DFT results

- HgSbAs [P3m1], Bi substituting for Sb, 1 in 9: r2SCAN meta-GGA substitution energy 0.0 eV
- Au₄Ag₅ (100) [I4/mmm, tetragonal], 8.6 Å film: r2SCAN meta-GGA electronic density of states near the Fermi level (within about 0.2 eV) 0.282 states/eV per atom
- Ca₃MgCuSe₅ [Imm2, orthorhombic]: PET-MAD-S 1.6 (machine-learned potential) highest zone-center phonon frequency of the computed cell 249.4 cm^-1
- HgS (100) [Pmn2₁, orthorhombic], 3.8 Å film: r2SCAN meta-GGA optical absorption of the free-standing film at λ = 589 nm 1.289 %, optical absorption of the free-standing film at λ = 193 nm 5.983 %
- Sr2Pd2Zn3 [C2/m]: r2SCAN meta-GGA E_f -0.5 eV per atom
- ZrPdGe (001) [Pnma, orthorhombic], 11.5 Å film: r2SCAN meta-GGA mean nearest-neighbor separation 2.617 Å, distance between the top and bottom atomic planes of the slab 10.16 Å, shortest interatomic distance d_min 2.516 Å
- In4Ta4CO15 [P1]: r²SCAN+D3(BJ) maximum spin magnetic moment on a single atom 1.171 Bohr magnetons
- SrMg₅P₄ (112̄0) [P3̄m1, trigonal], 6.3 Å film: HISS ionization energy 5.0 eV
- GaAlS₃, neutral sulfur vacancy (VS) (next to 3 Al and 1 Ga) in a sheet, 20-atom cell: BLYP (remark: doubtful) E_vac − E_CBM 3.6 eV
- Dion–Jacobson phase CsSr₂Nb₃O₁₀, tantalum replacing niobium (TaNb) (6-fold site), 1 in 6: HSE06 hybrid DFT (remark: doubtful: it includes the strain energy of another functional's geometry) substitution energy -0.7 eV
- V₄W₃Cr [P4/mmm, tetragonal]: HSE06 hybrid DFT (remark: doubtful: it includes the strain energy of another functional's geometry) E_f 0.1 eV per atom
- CaZn₂P₂ (101̄1) [P3̄m1, trigonal], 6.1 Å film: DFT (PBEsol) E_vac − E_CBM 3.9 eV